DFT results

At the HSE06 ΔSCF on r²SCAN+rVV10 geometries level, a Si atom (in C4H15HfN2O3Si; bonded to H, O and 2 N) of the adsorbed product of the step Hf-O-H* + SiH(NMe2)3 → Hf-O-SiH(NMe2)2* + HNMe2 (earlier: HfCl4 binds at O-H and loses Cl as HCl, then H2O replaces the grafted group's Cl with OH, releasing HCl (three times)) on silanol-terminated SiO2 (α-cristobalite, (101) face) with 4.9 single ≡Si–OH sites per nm² (adsorption density 0.61 nm⁻²) (remark: its lab check passed, but had no case like this; the product may have lower forms) shows an EB(Si 2p3/2) (adsorbate-free surface E_vac = 0, calibrated to one experimental line) of 107.22 eV and a Si 2p3/2 CLS relative to the substrate component of -1.47 eV.

At the r²SCAN ΔSCF on r²SCAN+rVV10 geometries level, a surface Si atom (bonded to 3 Si, and to O of the adsorbate; level with the adsorbate-free surface's top heavy atom) beside reacted MoO2Cl2 (turned into Cl2HMoO2 (with H from the slab, on Si)) on Si(110), with one H on each top Si atom (coverage 0.80 per nm²) (remark: its lab check passed, but had no case like this; other products may be lower) shows an EB(Si 2p3/2) (adsorbate-free surface E_vac = 0, calibrated to one experimental line) of 104.83 eV, a Si 2p3/2 CLS relative to the substrate component of 0.95 eV, a Si 2p3/2 BE shift from the substrate line (initial-state part only) of 0.62 eV and a Si 2p3/2 XPS shift due to final-state effects, measured from the substrate's own peak of 0.33 eV.

According to RPBE ΔSCF on r²SCAN+rVV10 geometries, a surface Si atom (bonded to 4 Ni and Si, and to O of the adsorbate; 0.2 Å above the adsorbate-free surface's top heavy atom; one of 2 alike) beside reacted H2O2 (split into 2 × OH (on Si)) on clean (010) face of orthorhombic NiSi (Pnma, shortest axis b) (adsorption density 0.89 nm⁻²) (remark: its lab check passed, but had no case like this; the thin slab distorts; the surface is metastable, as it has a lower form; other products may be lower) has an EB(Si 2p3/2) (EF = 0, calibrated to one experimental line) of 99.84 eV and a Si 2p3/2 CLS relative to the substrate component of 0.16 eV.

At the RPBE ΔSCF on r²SCAN+rVV10 geometries level, a surface Si atom (bonded to 3 Co and Si, and to I of the adsorbate; level with the adsorbate-free surface's top heavy atom; one of 2 alike) beside reacted SiH2I2 (split into SiH2 (on Co and Si) and 2 × I (on Co and Si)) on CoSi2(111) (bare, Si-Co-Si termination) (adsorption density 0.91 nm⁻²) (remark: its lab check passed, but had no case like this; other products may be lower) shows an EB(Si 2p3/2) (EF = 0, calibrated to one experimental line) of 99.16 eV and a Si 2p3/2 CLS relative to the substrate component of -0.34 eV.

According to r²SCAN ΔSCF on r²SCAN+rVV10 geometries, a surface Si atom (bonded to 3 N, and to O of the adsorbate; 0.2 Å below the adsorbate-free surface's top heavy atom) beside reacted H2O (split into OH (on Si) and H (on N)) on clean β-Si3N4(0001) surface (adsorption density 0.67 nm⁻²) (remark: its lab check passed, but had no case like this; the surface is metastable, as it has a lower form; other products may be lower) has an EB(Si 2p3/2) (adsorbate-free surface E_vac = 0, calibrated to one experimental line) of 107.22 eV, a Si 2p3/2 CLS relative to the substrate component of 0.41 eV, a Si 2p3/2 BE shift from the substrate line (initial-state part only) of 0.04 eV and a Si 2p3/2 XPS shift due to final-state effects, measured from the substrate's own peak of 0.37 eV.